Relaxed structures from a DFT study of CHCHC adsorbed on Al/Cu-terminated θ-CuAl2(101)

They can include metastable forms and reference structures, such as a clean host or a free molecule. Learned potentials proposed many of the starting structures, and made any amorphous part.

A slab (Al48C3Cu24H2), relaxed in rev-vdW-DF2 with the first 30 atoms held:
77
Lattice="12.0884 0 0 -3.0221 11.6434 0 0 0 22.5" pbc="T T F"
Al 3.979 2.763 6
Al 10.023 2.763 6
Al 0.957 6.644 6
Al 7.001 6.644 6
Al -2.065 10.525 6
Al 3.979 10.525 6
Cu 0 1.254 6.348
Cu 6.044 1.254 6.348
Cu 3.022 5.135 6.348
Cu 9.066 5.135 6.348
Cu 0 9.016 6.348
Cu 6.044 9.016 6.348
Al 0.957 3.626 6.696
Al 7.001 3.626 6.696
Al 3.979 7.507 6.696
Al 10.023 7.507 6.696
Al 0.957 11.388 6.696
Al 7.001 11.388 6.696
Al 2.065 1.235 7.896
Al 8.11 1.235 7.896
Al -0.957 5.116 7.896
Al 5.088 5.116 7.896
Al 2.065 8.997 7.896
Al 8.11 8.997 7.896
Cu 3.022 3.607 8.244
Cu 9.066 3.607 8.244
Cu 0 7.488 8.244
Cu 6.044 7.488 8.244
Cu 3.022 11.369 8.244
Cu 9.066 11.369 8.244
Al 5.055 2.079 8.584
Al 11.124 2.085 8.599
Al 2.058 5.952 8.616
Al 8.118 5.97 8.581
Al -0.997 9.842 8.6
Al 5.077 9.848 8.59
Al 0.963 3.565 9.749
Al 6.993 3.563 9.725
Al 6.967 11.354 9.745
Al 3.971 7.448 9.754
Al 10.024 7.469 9.817
Al 0.982 11.328 9.761
Cu 3.001 2.043 10.134
Cu 9.05 2.079 10.116
Cu 6.052 5.907 10.09
Cu -0.008 5.933 10.162
Cu 3.07 9.822 10.187
Cu 8.991 9.808 10.181
Al 0.949 0.525 10.502
Al 6.979 0.576 10.484
Al 3.973 4.422 10.514
Al 10.096 4.359 10.459
Al 0.959 8.259 10.476
Al 6.982 8.275 10.543
Al 8.109 5.767 11.597
Al -0.973 9.798 11.571
Al 11.066 2.043 11.711
Al 5.018 2.053 11.664
Al 2.082 5.881 11.695
Al 4.973 9.969 11.941
Cu 3.05 0.444 12.027
Cu 9.005 0.564 12.012
Cu 0.06 4.297 12.038
Cu 6.026 4.389 12.025
Cu 2.953 8.184 12.021
Cu 9.121 8.174 12.132
Al 1.756 2.583 12.346
Al 7.676 2.618 12.331
Al 5.021 6.764 12.255
Al 8.038 10.947 12.276
Al -1.357 6.333 12.364
Al 1.666 10.302 12.363
C 6.148 8.428 12.451
C 7.192 8.513 13.473
C 8.184 9.494 13.587
H 7.166 7.735 14.257
H 8.81 9.465 14.486

A slab (Al48C3Cu24H2), relaxed in rev-vdW-DF2 with the first 30 atoms held:
77
Lattice="12.0884 0 0 -3.0221 11.6434 0 0 0 22.5" pbc="T T F"
Al 3.979 2.763 6
Al 10.023 2.763 6
Al 0.957 6.644 6
Al 7.001 6.644 6
Al -2.065 10.525 6
Al 3.979 10.525 6
Cu 0 1.254 6.348
Cu 6.044 1.254 6.348
Cu 3.022 5.135 6.348
Cu 9.066 5.135 6.348
Cu 0 9.016 6.348
Cu 6.044 9.016 6.348
Al 0.957 3.626 6.696
Al 7.001 3.626 6.696
Al 3.979 7.507 6.696
Al 10.023 7.507 6.696
Al 0.957 11.388 6.696
Al 7.001 11.388 6.696
Al 2.065 1.235 7.896
Al 8.11 1.235 7.896
Al -0.957 5.116 7.896
Al 5.088 5.116 7.896
Al 2.065 8.997 7.896
Al 8.11 8.997 7.896
Cu 3.022 3.607 8.244
Cu 9.066 3.607 8.244
Cu 0 7.488 8.244
Cu 6.044 7.488 8.244
Cu 3.022 11.369 8.244
Cu 9.066 11.369 8.244
Al 5.054 2.083 8.591
Al 11.113 2.083 8.58
Al 8.069 5.944 8.575
Al 2.067 5.988 8.579
Al -0.989 9.822 8.578
Al 5.06 9.851 8.593
Al 0.957 3.595 9.722
Al 10.028 7.424 9.711
Al 6.992 11.335 9.736
Al 7.014 3.556 9.761
Al 3.991 7.473 9.777
Al 0.936 11.338 9.766
Cu 2.992 2.037 10.142
Cu -0.001 5.93 10.122
Cu 6.016 5.902 10.15
Cu 9.066 2.037 10.17
Cu 2.973 9.838 10.177
Cu 9.028 9.785 10.16
Al 0.967 0.428 10.437
Al 3.972 4.383 10.494
Al 10.023 4.428 10.481
Al 1.012 8.219 10.475
Al 7.02 8.165 10.462
Al 7.025 0.489 10.565
Al -1.013 9.591 11.61
Al 5.004 9.739 11.615
Al 4.979 1.975 11.692
Al 11.115 2.137 11.674
Al 8.04 5.817 11.676
Al 2.018 5.86 11.687
Cu 6.026 4.288 12.036
Cu 0.017 4.377 12.016
Cu 9.071 8.103 11.987
Cu 3.023 8.178 12.047
Cu 2.883 0.38 12.077
Cu 9.206 0.498 12.107
Al 7.61 10.082 12.224
Al 1.793 2.734 12.293
Al -1.346 6.407 12.347
C 0.685 1.001 12.38
Al 7.66 2.518 12.369
Al 4.667 6.378 12.35
Al 1.564 10.24 12.351
C 10.704 0.044 13.479
C -0.035 0.464 13.481
H 0.499 0.403 14.445
H 7.268 11.491 14.477

A slab (Al48C3Cu24H2), relaxed in rev-vdW-DF2 with the first 30 atoms held:
77
Lattice="12.0884 0 0 -3.0221 11.6434 0 0 0 22.5" pbc="T T F"
Al 3.979 2.763 6
Al 10.023 2.763 6
Al 0.957 6.644 6
Al 7.001 6.644 6
Al -2.065 10.525 6
Al 3.979 10.525 6
Cu 0 1.254 6.348
Cu 6.044 1.254 6.348
Cu 3.022 5.135 6.348
Cu 9.066 5.135 6.348
Cu 0 9.016 6.348
Cu 6.044 9.016 6.348
Al 0.957 3.626 6.696
Al 7.001 3.626 6.696
Al 3.979 7.507 6.696
Al 10.023 7.507 6.696
Al 0.957 11.388 6.696
Al 7.001 11.388 6.696
Al 2.065 1.235 7.896
Al 8.11 1.235 7.896
Al -0.957 5.116 7.896
Al 5.088 5.116 7.896
Al 2.065 8.997 7.896
Al 8.11 8.997 7.896
Cu 3.022 3.607 8.244
Cu 9.066 3.607 8.244
Cu 0 7.488 8.244
Cu 6.044 7.488 8.244
Cu 3.022 11.369 8.244
Cu 9.066 11.369 8.244
Al 5.089 2.107 8.579
Al 11.092 2.063 8.575
Al 2.033 5.941 8.578
Al 8.082 5.969 8.593
Al -0.975 9.846 8.58
Al 5.054 9.845 8.591
Al 0.962 3.543 9.712
Al 10.014 7.453 9.737
Al 0.957 11.356 9.722
Al 7.013 3.592 9.777
Al 3.957 7.457 9.766
Al 7.015 11.319 9.761
Cu 3.02 2.048 10.123
Cu 9.037 2.022 10.15
Cu 2.992 9.799 10.143
Cu -0.039 5.905 10.161
Cu 5.995 5.957 10.177
Cu 9.066 9.799 10.17
Al 0.966 8.192 10.437
Al 0.957 0.545 10.482
Al 6.994 0.502 10.494
Al 4.034 4.338 10.475
Al 10.043 4.285 10.461
Al 7.025 8.251 10.565
Al 2.009 5.711 11.609
Al 8.025 5.859 11.615
Al 11.062 1.937 11.675
Al 5.04 1.979 11.686
Al 4.979 9.738 11.691
Al -0.976 9.898 11.68
Cu 9.048 0.407 12.036
Cu 3.039 0.494 12.016
Cu 0.005 4.223 11.988
Cu 6.045 4.297 12.047
Cu 2.882 8.142 12.078
Cu 9.206 8.26 12.107
Al -1.457 6.201 12.226
Al 1.675 2.525 12.347
Al 1.792 10.495 12.294
Al 7.689 2.497 12.35
Al 4.586 6.359 12.351
C 0.684 8.761 12.38
Al 7.659 10.28 12.369
C -1.386 7.81 13.478
C -0.034 8.222 13.48
H 0.501 8.152 14.442
H -1.801 7.611 14.475

A slab (Al48C3Cu24H2), relaxed in rev-vdW-DF2 with the first 30 atoms held:
77
Lattice="12.0884 0 0 -3.0221 11.6434 0 0 0 22.5" pbc="T T F"
Al 3.979 2.763 6
Al 10.023 2.763 6
Al 0.957 6.644 6
Al 7.001 6.644 6
Al -2.065 10.525 6
Al 3.979 10.525 6
Cu 0 1.254 6.348
Cu 6.044 1.254 6.348
Cu 3.022 5.135 6.348
Cu 9.066 5.135 6.348
Cu 0 9.016 6.348
Cu 6.044 9.016 6.348
Al 0.957 3.626 6.696
Al 7.001 3.626 6.696
Al 3.979 7.507 6.696
Al 10.023 7.507 6.696
Al 0.957 11.388 6.696
Al 7.001 11.388 6.696
Al 2.065 1.235 7.896
Al 8.11 1.235 7.896
Al -0.957 5.116 7.896
Al 5.088 5.116 7.896
Al 2.065 8.997 7.896
Al 8.11 8.997 7.896
Cu 3.022 3.607 8.244
Cu 9.066 3.607 8.244
Cu 0 7.488 8.244
Cu 6.044 7.488 8.244
Cu 3.022 11.369 8.244
Cu 9.066 11.369 8.244
Al 5.089 2.087 8.606
Al 11.101 2.082 8.579
Al 2.047 5.956 8.583
Al 8.087 5.963 8.597
Al -0.957 9.849 8.606
Al 5.045 9.818 8.619
Al 0.959 3.557 9.747
Al 7.015 11.324 9.728
Al 7.02 3.566 9.765
Al 3.964 7.425 9.832
Al 10.023 7.446 9.75
Al 0.974 11.337 9.764
Cu 9.04 2.008 10.146
Cu 3.024 2.051 10.134
Cu -0.059 5.902 10.112
Cu 6.032 5.934 10.137
Cu 9.08 9.807 10.135
Cu 3.009 9.799 10.181
Al 7.045 8.308 10.438
Al 0.98 0.507 10.497
Al 10.02 4.337 10.51
Al 4.037 4.396 10.548
Al 0.909 8.268 10.514
Al 6.995 0.445 10.567
Al 1.981 5.751 11.551
Al 5.037 2.005 11.695
Al 11.091 1.966 11.66
Al 8.117 5.87 11.681
Al -0.97 9.816 11.681
Al 5.089 9.76 11.781
Cu 9.106 0.408 12.038
Cu 3.039 0.458 12.031
Cu -0.024 4.279 12.028
Cu 2.822 8.035 12.015
Cu 9.102 8.201 12.036
Cu 6.115 4.323 12.052
Al 1.672 2.538 12.341
Al 7.722 2.498 12.341
Al -1.317 6.419 12.333
Al 7.845 10.386 12.315
Al 5.505 6.754 12.44
Al 1.891 10.576 12.355
C 4.593 8.352 13.09
C 2.393 9.328 13.813
C 3.501 8.478 14.009
H 1.587 9.182 14.547
H 3.439 7.774 14.855

A slab (Al48C3Cu24H2), relaxed in rev-vdW-DF2 with the first 30 atoms held:
77
Lattice="12.0884 0 0 -3.0221 11.6434 0 0 0 22.5" pbc="T T F"
Al 3.979 2.763 6
Al 10.023 2.763 6
Al 0.957 6.644 6
Al 7.001 6.644 6
Al -2.065 10.525 6
Al 3.979 10.525 6
Cu 0 1.254 6.348
Cu 6.044 1.254 6.348
Cu 3.022 5.135 6.348
Cu 9.066 5.135 6.348
Cu 0 9.016 6.348
Cu 6.044 9.016 6.348
Al 0.957 3.626 6.696
Al 7.001 3.626 6.696
Al 3.979 7.507 6.696
Al 10.023 7.507 6.696
Al 0.957 11.388 6.696
Al 7.001 11.388 6.696
Al 2.065 1.235 7.896
Al 8.11 1.235 7.896
Al -0.957 5.116 7.896
Al 5.088 5.116 7.896
Al 2.065 8.997 7.896
Al 8.11 8.997 7.896
Cu 3.022 3.607 8.244
Cu 9.066 3.607 8.244
Cu 0 7.488 8.244
Cu 6.044 7.488 8.244
Cu 3.022 11.369 8.244
Cu 9.066 11.369 8.244
Al 5.081 2.088 8.59
Al 11.119 2.092 8.588
Al 2.055 5.943 8.561
Al 8.088 5.968 8.62
Al -0.969 9.847 8.582
Al 5.058 9.845 8.598
Al 0.976 3.555 9.749
Al 3.97 7.451 9.748
Al 10.036 7.48 9.737
Al 0.955 11.335 9.747
Al 6.997 3.576 9.766
Al 7.015 11.343 9.752
Cu 3.009 2.027 10.14
Cu 9.048 2.057 10.148
Cu -0.013 5.89 10.1
Cu 5.98 5.934 10.173
Cu 2.982 9.808 10.151
Cu 9.074 9.813 10.152
Al 1.009 8.164 10.43
Al 0.973 0.488 10.505
Al 6.996 0.516 10.487
Al 3.968 4.34 10.51
Al 10.015 4.376 10.495
Al 6.964 8.278 10.514
Al 11.085 1.993 11.64
Al 5.016 1.948 11.687
Al 7.981 5.886 11.713
Al 5 9.794 11.678
Al 1.957 5.81 11.77
Cu 3.006 0.399 12.024
Cu 9.075 0.439 12.021
Cu 0.022 4.305 12.044
Cu 6.031 4.278 12.042
Cu 3.047 8.177 12.04
Cu 9.009 8.227 12.023
Al -1.054 9.699 11.994
Al -1.517 6.418 12.232
Al 1.667 2.485 12.343
Al 7.668 2.492 12.338
Al 1.688 10.367 12.328
Al 4.615 6.335 12.363
C 0.703 8.579 12.435
Al 7.673 10.298 12.359
C 0.117 6.233 13.381
C 0.732 7.518 13.415
H 0.202 5.691 14.329
H 1.284 7.744 14.341
